DFT results

reaction Mo(PhEt)2* → Mo(PhEt)* + PhEt* on Mo(110) precovered with 0.6 PhEt per nm², 1.75 nm² cell, PhEt: ethylbenzene by rev-vdW-DF2 (remark: this method missed its lab check on clean surfaces' barriers; the path may rise further; only an estimate, as no saddle converged) -> Ea from the adsorbed reactant 1.00 eV
AlOs (Pm-3m), freestanding (110) thin film (t = 2.33 nm), 11 atomic layers, 300 K, current along [1-10] by PBEsol on rescaled r²SCAN geometries (remark: not checked against measurements) -> ballistic conductance per unit width 28.3 G₀/nm, Sharvin conductance per unit cross section GSh/A 0.940 ×10¹⁵ S/m², bulk-normalized ballistic conductance per area 0.686, relative conductivity σ/σ_bulk (constant-τ approximation, same τ for both) 0.505
Hf2Si2O5N2 (amorphous), reaction Si-N + H2 → Si-H + H-N of one molecule with one Si-N bond, at one 1.78 Å bond picked for a low product, with the attacked Si bonded to 3 O and 1 N, and the leaving N to 3 Si at angles of 116° and 120° to the bond by r²SCAN on r²SCAN+rVV10 geometries (remark: barely checked against measurements; a learned potential made the glass; probably about 0.2 eV too low, to judge by coupled cluster on molecules; the search is unsure in glasses with a metal) -> energy of the transition state with respect to the separated reactants (free molecule and glass) 1.65 eV, activation energy relative to the molecule's lowest-energy state next to the bond 1.19 eV
amorphous Ga-Zn oxide (Ga:Zn = 1:5), O atom (bonded to 4 Zn; 3.15 Å from the defect) at an O vacancy (charge 0; the missing O was bonded to 5 Zn; nearest metals Zn at 1.9 Å, Zn at 2.0 Å, Zn at 2.1 Å, Zn at 2.4 Å and Zn at 2.6 Å) by HSE06 on r²SCAN geometries (remark: such values missed their lab check; a learned potential made the glass) -> NQCC C_Q for ¹⁷O -1.15 MHz
one Zr atom on free-standing monolayer 1H-WS2 with O in place of one S of the upper face, where it lands from below by r²SCAN+rVV10 -> Bader charge on the Zr atom 1.10 e, Zr magnetic moment (Hirshfeld) 2.10 μ_B, total spin magnetic moment 4 μ_B, distance of closest approach between Zr and S atoms 2.48 Å, distance of closest approach between Zr and W atoms 3.20 Å
bare Si0.5Ge0.5(100), with buckled dimers (p(2×2)), Si atom (bonded to H and 3 C) of intact adsorbed SiHMe3, coverage 0.82 per nm² by r²SCAN ΔSCF on r²SCAN+rVV10 geometries (remark: its lab check passed, but had no case like this; one random arrangement of the alloy; less sure, as electrons probably drifted into a level that the hole pulls down) -> Si 2p3/2 core ionization energy (relative to the vacuum level of the surface with no adsorbate, calibrated using one experimental peak) 105.83 eV, Si 2p3/2 relative binding energy (substrate line set to zero) 1.62 eV, final-state (screening) contribution to the Si 2p3/2 binding energy shift from the substrate line 1.11 eV
a-InZnO (In:Zn = 1:5), O atom (bonded to 1 In and 3 Zn; 2.87 Å from the defect) at two interstitial H from a split H2 (charge 0; as one H on metal and a hydroxyl; the metals nearest to either H are Zn at 1.7 Å, Zn at 1.7 Å, Zn at 2.3 Å, Zn at 2.4 Å and Zn at 2.6 Å) by HSE06 on r²SCAN geometries (remark: such values missed their lab check; a learned potential made the glass) -> NQCC C_Q for ¹⁷O 2.24 MHz
the reaction Ta(NH2)Br5* → TaBr5* + NH2* on N-terminated ε-TaN(10-11) by rev-vdW-DF2 (remark: this method missed its lab check; the path may rise further; only an estimate, as no saddle converged; a reactant or product has no intact minimum; further bonds break past the saddle) -> Ea from the adsorbed reactant 0.43 eV
luzonite-type AlAs4Ga3, Mo incorporated on the Ga sublattice, an ordered alloy by r2SCAN -> molybdenum Bader net charge at a total defect charge of +1 0.96 e, molybdenum Bader net charge at a total defect charge of -1 0.69 e
Si2N2O (amorphous), reaction Si-O + H2S → Si-SH + H-O of one molecule with one Si-O bond, at one 1.63 Å bond picked for a low transition state, with the attacked Si bonded to 3 O and 1 N, and the leaving O to 2 Si at an angle of 122° to the bond by r²SCAN on r²SCAN+rVV10 geometries (remark: not checked against measurements; a learned potential made the glass) -> energy of the pre-reaction complex relative to the gas-phase molecule and the bare glass 0.48 eV
adsorbate-free β-Ga2O3(010) surface, band of the rock of CH3 bonded to N (mixed with the antisymmetric deformation of CH3 bonded to N; the highest in wavenumber of 3 such; one mode per cell) at the reacting site after the step SiMe3(NMe2) → SiMe3* + NMe2*, 1.4 nm² cell by PBEsol (remark: not checked against measurements; the product may have lower forms; rough, from few k-points) -> infrared band strength per cell, summed over the two in-plane axes 2.4 km/mol
OH-terminated α-Al2O3(0001) with 15.3 bridging OH nm⁻², band of the Hf-O stretch of O bonded to two Al and Hf (mixed with the Al-O stretch of O bonded to two Al and Hf; one mode per cell) at the reacting site before the step O-HfCl3* + H2O → O-HfCl2(OH)* + HCl (earlier: HfCl4 binds at O-H and loses Cl as HCl), 1.4 nm² cell by rev-vdW-DF2 (remark: not checked against measurements) -> IIR per cell (E ⊥ surface) 120 km/mol
wurtzite GaN, S incorporated on the N sublattice adjacent to F incorporated on the N sublattice, charge +1 by r2SCAN -> Bader atomic charge at a single N site (distance to defect centre: 3.2 Å) -1.60 e, Bader atomic charge at a single N site (distance to defect centre: 3.4 Å) -1.60 e, Bader atomic charge at a single Ga site (distance to defect centre: 3.5 Å) 1.21 e, Bader atomic charge at a single N site (distance to defect centre: 3.6 Å) -1.60 e, Bader atomic charge at a single Ga site (distance to defect centre: 3.7 Å) 1.55 e, Bader atomic charge at a single N site (distance to defect centre: 4.1 Å) -1.61 e
α-quartz SiO2 (P3221), Sn on Si's site next to interstitial Na, charge 0, spin 1/2, about C1 symmetry, nucleus: O with 2 Si at 1.61 to 1.62 Å, 3.46 Å from the atom with the most spin by HSE06 -> p-projected spin magnetization within the atom's PAW sphere 0.007 electrons
the reaction AlCl2* → AlCl* + Cl* on Rh(111) precovered with 9.9 AlCl per nm², 1.01 nm² cell by r²SCAN+rVV10//rev-vdW-DF2 (remark: this method puts whole depositions too far uphill; an adsorbed state may be short-lived; the layer rearranges into a higher form than its reference, and a lower one may exist; the slab's lower magnetic state isn't used) -> ΔrE for separately adsorbed species 2.10 eV
Na2Si2O5 (amorphous), one triplet O2 molecule, at one cell's bottleneck, in a ring of 2 Na, 5 Si and 7 O atoms, centred 2.02 Å from the nearest atom of the undisturbed glass, closest contact O to O 2.37 Å by PBE0-D3(BJ) on r²SCAN+rVV10 geometries (remark: not checked against measurements; a learned potential made the glass; bonds of the glass change; the search can miss sites where the gas takes an electron or reacts; a lower path may be missing) -> activation energy for permeation, from the gas phase to the top of the easiest path through the glass 1.86 eV, diffusion barrier (highest point on the lowest-barrier path through the glass, relative to the lowest-energy site) 1.90 eV
amorphous Ru30Al45C25 (a-Ru30Al45C25), melt-quenched, atoms at rest by LDA + Kubo-Greenwood on PBEsol geometries (remark: the same calculation in r2SCAN missed its lab check on glasses; the true value may be far higher, owing to localization; some light atoms bonded to each other; not fully relaxed; a learned potential made the glass) -> residual resistivity 367 uOhm cm
V_O near the a-Al2O3/a-SiO2 interface, 6.1 Å into the amorphous SiO2 from interface 1, total charge 0, reaction: among the atoms of Si-Si + H2O, a step that breaks O-H and forms Si-H by r²SCAN+rVV10 (remark: one path at one site in one model; may include a change elsewhere in the stack; the start is hardly a minimum; not checked against measurements) -> reaction energy -3.45 eV
a-InZnO (In:Zn = 1:3), O atom (of a hydroxyl; neighbours Zn at 2.04 Å (which has 4 O), Zn at 2.05 Å (4 O), In at 2.21 Å (6 O); H at 1.005 Å; 1.01 Å from the defect) at interstitial H (charge +1; as a hydroxyl; nearest metals Zn at 2.3 Å, Zn at 2.4 Å, In at 2.7 Å, Zn at 2.9 Å and Zn at 3.2 Å), 1 eV broadening, energy scale calibrated to ZnO's measured peak by r²SCAN with a full core hole (remark: such values missed their lab check; a learned potential made the glass; includes a lasting rearrangement of the glass) -> O K-edge absorption threshold (taken at a cross-section of 0.25 Mb) 533.42 eV, centre of gravity of the oxygen K-edge X-ray absorption spectrum over 528–548 eV 539.70 eV, X-ray absorption peak energy Ep (O K edge, 1st of 3 peaks) 537.7 eV, position of the 2nd of 3 oxygen K-edge absorption peaks 540.0 eV, hν at O K-edge XAS peak 3 of 3 547.2 eV
IrAl (Pm-3m), La migration by the vacancy mechanism, on Al's site, paired with a vacancy of Al by PBEsol on r²SCAN geometries (remark: not checked against measurements; an upper bound; activation energies built on it missed their lab check) -> migration energy for three-dimensional diffusion 2.16 eV, maximum saddle-point energy of the dopant-moving jumps, with the lowest dopant–vacancy pair as zero 0.42 eV
a-InGaO (In:Ga = 2:1), In atom (bonded to 5 O at 2.08 to 2.38 Å), defect-free, quenched sample 5 by r²SCAN with semicore states (remark: such values missed their lab check, which had only other elements; a learned potential made the glass) -> C_Q(¹¹⁵In) 254 MHz
monoclinic HfO2 (P21/c), S on O's site next to Zr on Hf's site, charge +1, spin 1/2, on the O site with 3 Hf at a mean 2.08 Å, about C1 symmetry, nucleus: Zr with 6 O at 2.04 to 2.23 Å and 1 S at 2.89 Å, part of the defect, 2.89 Å from the atom with the most spin by r²SCAN on HSE06 geometries (remark: this charge is never the stable one; the isotropic part is numerically unsure by about 3 MHz; the isotropic part lacks core polarization; in a test radical the isotropic part was over 25% off the all-electron value) -> isotropic component of the ⁹¹Zr hyperfine tensor -3.69 MHz
a-InZnO (In:Zn = 2:1), O atom (bonded to 3 In and 1 Zn at 2.00 to 2.21 Å), defect-free, quenched sample 6 by r²SCAN with semicore states (remark: such values missed their lab check; a learned potential made the glass) -> NQCC C_Q for ¹⁷O 3.16 MHz
Pca2₁ Hf0.5Zr0.5O2 with 12.5% Ga on cation sites, compensated by vacancies on 3.12% of O sites, clamped to the polar phase's (111) plane at +2% biaxial strain, in its own lowest orientation, one quasi-random Hf14Zr14Ga4O62 cell by r²SCAN+rVV10 (remark: the best-oriented polar phase is strongly distorted) -> effective coordination of O atoms 3.1, mean O bond length 2.104 Å
gas-phase ligand-exchange reaction IrCl(CO)3 + AlI3 → IrI(CO)3 + AlClI2 by ωB97X-D3(BJ) -> Ir-I bond length in the first product (bond formed by the reaction) 2.62 Å, Mayer's bond order for the new iridium-iodine bond in the first-listed product 0.75, first product's Hirshfeld charge on iridium -0.04 e
reaction MoH2(cyclo[CCHCHCHCH])(Cp)* → MoH2(Cp)* + cyclo[CCHCHCHCH]* on Mo/N-terminated β-Mo2N(001) by RPBE//rev-vdW-DF2 (remark: an adsorbate's ring lies on the surface, and has nearly left its metal) -> Ea from the adsorbed reactant 0.09 eV
amorphous In-Ga-Zn-O (In:Ga:Zn = 1:3:2), O atom (bonded to 1 Ga and 3 Zn; 3.06 Å from the defect) at an O vacancy holding one H (charge -1; as H on metal; the missing O was bonded to 2 Ga and 1 Zn; nearest metals Ga at 1.5 Å, Ga at 1.6 Å, Zn at 2.0 Å, Ga at 3.5 Å and Zn at 3.5 Å) by r2SCAN (remark: such values missed their lab check; a learned potential made the glass; metals trap two of the electrons, and in HSE06 such forms are almost never as stable as charge +1; the sign means little, as η is near 1) -> NQCC C_Q for ¹⁷O 2.84 MHz, EFG tensor asymmetry 0.96
beta-Si3N4 (P63/m), Se on N's site, charge -2, spin 1/2, on the N site with 3 Si at a mean 1.74 Å, about C1 symmetry, nucleus: Si with 3 N at 1.79 to 1.86 Å, 1 Se at 2.36 Å and 1 Si at 2.45 Å, 2.99 Å from the atom with the most spin by r²SCAN on HSE06 geometries (remark: this charge is never the stable one; the isotropic part lacks core polarization) -> ²⁹Si isotropic hf coupling (Axx + Ayy + Azz)/3 -122 MHz, axial component b of the ²⁹Si hyperfine tensor (A∥ = a + 2b) -11.2 MHz
adsorbate-free NiAl(110), ordered monolayer of the carboxylic acid C7H6O2 (R-COOH → RCOO* + ½ H2, R = phenyl), 4.33 molecules per nm², 2 per cell by rev-vdW-DF2 (remark: this kind of calculation missed its lab check) -> molecular layer thickness, taken as the vertical distance from the uncoated surface's top atom to the layer's top atom, H not counted 6.8 Å
Si(100)-(2×1) with Br-saturated dimers (1 Br on each dimer Si), one impact of a neutral 50 eV Ar atom, incident at 75° from the normal, on a line that passes 1.18 Å from Br 2.1 Å above the top and 0.66 Å from Br 2.1 Å above the top, slab at 0 K, depths below the host's highest atom, negative above it by r²SCAN molecular dynamics (remark: one trajectory, not a mean) -> kinetic energy of the impinging particle at a simulation time of 164.8 fs 45.95 eV
reaction RuCp2* → Ru(Cp)* + (Cp)* on Ru(10-15) precovered with 11.8 H per nm², 1.69 nm² cell by rev-vdW-DF2 (remark: this method missed its lab check on clean surfaces' barriers) -> apparent activation energy relative to the gas-phase reactant -2.13 eV
hydrogen-terminated germanium (111) with one Ge-H bond per top-layer atom, etch step (*Ge)3GeH + MeOH(g) → (*Ge)3Ge(OCH3) + H2(g) (MeOH replacing H), 1.25 nm² cell by r²SCAN+rVV10 -> zero-point energy correction to the barrier relative to the adsorbed reactant -0.14 eV, change in zero-point energy from the separated reactants to the transition state -0.11 eV, ZPE(adsorbed reactant state) − ZPE(separated reactants) 0.03 eV, ΔE_ZPE (separated reactants → separated products) -0.19 eV